Calculations on Ta3Nb2C5 in R-3m with GGA-PBEsol yield a lattice constant a of 3.143 Å and a lattice constant c of 38.50 Å.
Calculations on Ta_Hf (site 1 of 2) in Hf3ZrO8 in Amm2 (1/6 substitution) with r2SCAN meta-GGA yield a lattice constant a of 3.576 Å, a lattice constant b of 7.149 Å, a lattice constant c of 10.32 Å, a mean distance from the doped site to its 4 nearest neighbours of 2.005 Å and a change in volume per atom of -0.276 %.
Calculations on NbWS4 in Pm with PBE+D3(BJ) yield a lattice constant a of 6.198 Å, a lattice constant b of 3.227 Å, a lattice constant c of 11.06 Å, a density of 6.290 g/cm³, a mean distance to the nearest neighbour of 2.424 Å and a β of the conventional cell of 104.7 °.
Calculations on Cu_Ni in CoPt2NiSi4 in Pm (1/4 substitution) with r2SCAN meta-GGA yield a lattice constant a of 5.345 Å, a lattice constant b of 3.422 Å, a lattice constant c of 5.858 Å, a mean distance from the doped site to its 10 nearest neighbours of 2.556 Å and a change in volume per atom of 0.651 %.
With GGA-PBEsol, we obtain for CoTa2O6 (cobalt(II) tantalate) in C2/m a lattice constant a of 9.783 Å, a lattice constant b of 3.751 Å, a lattice constant c of 6.495 Å, a density of 7.965 g/cm³, a mean distance to the nearest neighbour of 1.880 Å and a β of the conventional cell of 115.3 °.
Calculations on Ba substituting for K in KRb2Au3Sb2 in R-3m (1 in 4) with r2SCAN meta-GGA yield a lattice constant a of 6.500 Å, a lattice constant c of 21.52 Å, a mean distance from the doped site to its 18 nearest neighbours of 4.064 Å and a change in volume per atom of -1.281 %.
Calculations on Sb_Sn in GeSiCSn in P3m1 (1/9 substitution) with GGA-PBEsol yield a lattice constant a of 3.718 Å, a lattice constant c of 6.160 Å, a mean distance from the doped site to its 3 nearest neighbours of 2.267 Å and a change in volume per atom of 0.607 %.
With GGA-PBEsol, we obtain for Nb substituting for Zr in rock-salt ZrN in Fm-3m (1 in 16) a lattice constant a of 4.543 Å, a mean distance from the doped site to its 6 nearest neighbours of 2.272 Å and a change in volume per atom of -0.724 %.
With GGA-PBEsol, we obtain for Ge_Al in wurtzite aluminium phosphide in P63mc (1/18 substitution) a lattice constant a of 3.875 Å, a lattice constant c of 6.303 Å, a mean distance from the doped site to its 4 nearest neighbours of 2.396 Å and a change in volume per atom of 0.083 %.
Calculations on Sc substituting for Zr in Ti2ZrS6 in P-3m1 (1 in 4) with PBE+D3(BJ) yield a lattice constant a of 3.460 Å, a lattice constant c of 16.46 Å, a mean distance from the doped site to its 6 nearest neighbours of 2.512 Å and a change in volume per atom of -1.405 %.
Calculations on Zn_Sb in Ag3Pb3AuSb in Pmm2 (1/4 substitution) with GGA-PBEsol yield a lattice constant a of 4.376 Å, a lattice constant b of 9.284 Å, a lattice constant c of 4.469 Å, a mean distance from the doped site to its 12 nearest neighbours of 3.312 Å and a change in volume per atom of -3.873 %.
With GGA-PBEsol, we obtain for CuAu-ordered Ga2PAs in P-4m2 a lattice constant a of 3.922 Å and a lattice constant c of 5.548 Å.
With GGA-PBEsol, we obtain for GeSi2O6 in C2 a lattice constant a of 8.662 Å, a lattice constant b of 4.928 Å and a lattice constant c of 5.510 Å.
Calculations on Zn_Cu (site 2 of 3) in eta2-AlCu in C2/m (10% Zn-doped) with r2SCAN meta-GGA yield a lattice constant a of 12.04 Å, a lattice constant b of 4.075 Å, a lattice constant c of 6.908 Å, a mean distance from the doped site to its 11 nearest neighbours of 2.617 Å and a change in volume per atom of 1.372 %.
Calculations on Cd_In (next to 1 As and 3 Sb) in In2AlAsSb2 in P3m1 (1/8 substitution) with GGA-PBE yield a lattice constant a of 4.461 Å, a lattice constant c of 11.11 Å, a mean distance from the doped site to its 4 nearest neighbours of 2.764 Å and a change in volume per atom of -0.537 %.
With GGA-PBEsol, we obtain for C_N (next to 6 Sc) in LuSc2N3 in P-3m1 (8.33% C-doped) a lattice constant a of 3.229 Å, a lattice constant c of 7.902 Å, a mean distance from the doped site to its 6 nearest neighbours of 2.279 Å and a change in volume per atom of 0.962 %.
With GGA-PBE, we obtain for Hf2SnSiO8 in I-4m2 a lattice constant a of 6.747 Å, a lattice constant c of 6.417 Å, a density of 7.183 g/cm³, a mean distance to the nearest neighbour of 1.852 Å and a mean distance from Sn to its 4 nearest neighbours of 1.931 Å.
Calculations on N substituting for S in MgSn2SSe2 in P-3m1 (1 in 4) with r2SCAN meta-GGA yield a lattice constant a of 4.048 Å, a lattice constant c of 10.11 Å, a mean distance from the doped site to its 6 nearest neighbours of 2.791 Å and a change in volume per atom of -1.343 %.
Calculations on P_Si (site 3 of 5) in SnSi5 in P-3m1 (2.5% P-doped) with GGA-PBEsol yield a lattice constant a of 3.949 Å, a lattice constant c of 19.57 Å, a mean distance from the doped site to its 4 nearest neighbours of 2.379 Å and a change in volume per atom of -0.257 %.
With r2SCAN meta-GGA, we obtain for Co2NiSi6 in P-3m1 a lattice constant a of 3.759 Å and a lattice constant c of 9.262 Å.
Calculations on C substituting for B in AlB2-type NbB2 in P6/mmm (under +1.2% of biaxial strain in the (0001) plane, 6.25% C) with GGA-PBEsol yield a lattice constant a of 3.133 Å, a lattice constant c of 3.265 Å, a mean distance from the doped site to its 3 nearest neighbours of 1.761 Å and a change in volume per atom of 0.314 %.
Calculations on Fe9Co7 in Pm-3m with GGA-PBEsol yield a lattice constant a of 5.600 Å.
With GGA-PBE, we obtain for alpha-strontium a lattice constant a of 6.027 Å, a density of 2.658 g/cm³, a mean distance to the nearest neighbour of 4.262 Å and a mean distance from Sr to its 12 nearest neighbours of 4.262 Å. In the lab, Sr (Fm-3m) shows a = 6.087 Å (fcc, 298 K) and a density of 2600 kg/m³, or 2.6 g/cm³ (α, fcc, 293 K).
With GGA-PBEsol, we obtain for Sn_Ga (11-fold site) in Pt2Ga3 in P-3m1 (16.7% Sn-doped) a lattice constant a of 4.311 Å, a lattice constant c of 5.302 Å, a mean distance from the doped site to its 11 nearest neighbours of 2.935 Å and a change in volume per atom of 4.423 %.
Calculations on GeSi5C5Sn in R3 with r2SCAN meta-GGA yield a lattice constant a of 5.695 Å and a lattice constant c of 16.22 Å.
With PBE+D3(BJ), we obtain for Y2Bi2Se3Te3 in P1 a lattice constant a of 4.204 Å, a lattice constant b of 7.276 Å and a lattice constant c of 10.18 Å.
With GGA-PBE, we obtain for Ni2AgSn in R-3m (at a (111) biaxial strain of +1.6%) a lattice constant a of 4.449 Å and a lattice constant c of 10.61 Å.
Calculations on Ir_Pt (11-fold site) in Pt5SbSi in P4/mmm (5% Ir-doped) with DFT-LDA yield a lattice constant a of 3.933 Å, a lattice constant c of 7.102 Å, a mean distance from the doped site to its 2 nearest neighbours of 2.431 Å and a change in volume per atom of -0.183 %.
Calculations on In_Ca in fluorite calcium difluoride (1/8 substitution) with DFT-LDA yield a lattice constant a of 5.358 Å, a mean distance from the doped site to its 8 nearest neighbours of 2.361 Å and a change in volume per atom of 1.492 %.
With GGA-PBE, we obtain for O_N (site 1 of 3) in Ti4AlN5 in R-3m (6.67% O-doped) a lattice constant a of 2.982 Å, a lattice constant c of 36.74 Å, a mean distance from the doped site to its 6 nearest neighbours of 2.214 Å and a change in volume per atom of 0.346 %.
Calculations on cubic rubidium sulphide with GGA-PBEsol yield a lattice constant a of 7.666 Å. Experimentally, Rb2S (Fm-3m) has a = 7.65 Å (antifluorite).
Calculations on Ti5NbN6 in C2/m with GGA-PBEsol yield a lattice constant a of 9.940 Å, a lattice constant b of 2.991 Å and a lattice constant c of 8.477 Å.